tungstenite (WS2) (space group P6_3/mmc), C-on-S substitution, 2H phase, experimental lattice constants, charge state -1, C_3v symmetry by HSE06 → average C–W bond length over 3 bonds to the defect C 2.044 angstrom